Calculated properties

Task: estimate the r2SCAN+rVV10 result for a free-standing (110) film of 8 cation layers cut from tetragonal (P42/nmc) HfO2 (indexed on a 3.6 × 3.6 × 5.2 Å cell, with 2 × (O replaced by 2 F) on each face per 26 Å² cell) (remark: not checked against measurements; it may have no barrier to the lower form; only metastable).
Answer: E_surf (mean of both faces, relative to the crystal and free HF and H2O at 0 K) -1.5 J/m², E_form referenced to monoclinic P21/c bulk and free molecular HF and H2O at 0 K -175.4 meV per cation, reaction energy relative to the bare film per O replaced by 2 F, consuming HF and releasing H2O (negative if favorable) -2.962 eV, E_rel with respect to the lowest minimum located for this film 62 meV per cation, absolute difference in E_vac between the top and bottom surfaces 0.03 eV and ionisation potential shift relative to the clean slab (measured from the bulk valence band maximum, averaged over the two faces) -0.04 eV

Q: What does r2SCAN+rVV10 give for a substrate-free Hf0.5Zr0.5O2 film 6 cation layers thick, cut parallel to the (100) plane of the monoclinic P21/c crystal (Hf and Zr planes interleaved one by one, 1×2 periodic cell, both faces bare) (remark: not checked against measurements)?
A: The E_surf (mean of both faces) is 2.1 J/m², the energy above the bulk monoclinic (P21/c) polymorph is 589.1 meV per cation and the absolute difference in E_vac between the top and bottom surfaces is 0.00 eV.

Task: estimate the PBEsol on r2SCAN+rVV10 geometries result for an unsupported (001) nanosheet comprising 12 cationic layers of orthorhombic Pca21-ZrO2 (P ∥ c, 2 H2O(ads) per face and 1 H⁺ transferred (+ face → − face) per 27 Å² cell) (remark: not checked against measurements).
Answer: E_surf (mean of both faces, relative to the crystal and free H2O at 0 K) -0.3 J/m², E_form from bulk monoclinic P21/c and free molecular H2O at 0 K 13.0 meV per cation and total energy of the corresponding bulk phase relative to the bulk m-phase (P21/c) 52.3 meV per cation

Task: estimate the r2SCAN on r2SCAN+rVV10 geometries result for an unsupported ultrathin film of alpha-phase Al2O3 (corundum, R-3c) consisting of 12 cation layers parallel to (10-10) (indexing cell: 4.8 × 4.8 × 13.0 Å, surface substitution: O → 2 F, count on each face: 2 per 62 Å² cell) (remark: not checked against measurements).
Answer: E_surf (mean of both faces, relative to the crystal and free HF and H2O at 0 K) 1.0 J/m², energy relative to the bulk α (corundum, R-3c) phase and free HF and H2O at 0 K 160.1 meV per cation, reaction energy relative to the bare film per O replaced by 2 F, consuming HF and releasing H2O (negative if favorable) -2.691 eV and absolute difference in E_vac between the top and bottom surfaces 0.72 eV

Task: estimate the one-shot HSE06 on r2SCAN+rVV10 orbitals and geometries result for a freestanding anatase-phase (I41/amd) TiO2 nanosheet with (001) faces and 3 cation layers (pristine surface) (remark: not checked against measurements).
Answer: E_surf (mean of both faces) 1.1 J/m²